Calculated properties

tetragonal PbSiGe$_2$ [P$\bar{4}$m2], Ga$_{\mathrm{Si}}$ center, Ga doping level: 25% by LDA -> average DOS within approximately ±0.4 eV of the Fermi level 0.223 states/eV per atom
tetragonal Bi$_2$K [I4$_1$/amd], Sr$_{\mathrm{K}}$ center, 25% Sr doping, +3.6% biaxial strain in the (001) plane by WC (remark: doubtful) -> average DOS within approximately ±0.4 eV of the Fermi level 0.450 states/eV per atom
Ag [Fm-3m], neutral Ag vacancy, 27-atom cell by rev-vdW-DF2 (remark: doubtful) -> average DOS within approximately ±0.4 eV of the Fermi level 0.335 states/eV per atom
WMoTa$_2$S$_8$, nanosheet by PBEsol -> average DOS within approximately ±0.4 eV of the Fermi level 0.422 states/eV per atom, enthalpy of mixing from the two-dimensional end members TaWS$_4$ and TaMoS$_4$ of the same structure type -0.716 meV/atom
trigonal HfTi$_2$CN$_2$ [P3m1], B$_{\mathrm{i}}^{×}$ center, supercell of 24 atoms by revTPSS -> average DOS within approximately ±0.4 eV of the Fermi level 0.336 states/eV per atom
trigonal TiSi$_2$TaC$_4$ [P3m1], P$_{\mathrm{Si}}$ center (site 1 of 2), P doping level: 25% by PBE -> average DOS within approximately ±0.4 eV of the Fermi level 0.361 states/eV per atom
rhombohedral Ti$_4$CN$_3$ [R$\bar{3}$m] by r²SCAN -> average DOS within approximately ±0.4 eV of the Fermi level 0.366 states/eV per atom
FeSi-type BeAu by PBE (remark: doubtful) -> average DOS within approximately ±0.4 eV of the Fermi level 0.191 states/eV per atom
rhombohedral GeSb$_2$Te$_4$ [R$\bar{3}$m], V$_{\mathrm{Sb}}^{×}$ center, supercell of 28 atoms by PBEsol -> average DOS within approximately ±0.4 eV of the Fermi level 0.509 states/eV per atom
hexagonal WNbSe$_4$ [P$\bar{6}$m2] by r2SCAN+D3(BJ) -> average DOS within approximately ±0.4 eV of the Fermi level 0.394 states/eV per atom
monoclinic Al$_2$TaTi [C2/m], Zn$_{\mathrm{Al}}$ center (next to 4 Al, 5 Ta and 3 Ti), 1 in every 18 substituted by LDA -> average DOS within approximately ±0.4 eV of the Fermi level 0.616 states/eV per atom
tetragonal Al$_2$Na$_2$SiGe [P4mm] by PBEsol -> average DOS within approximately ±0.4 eV of the Fermi level 0.165 states/eV per atom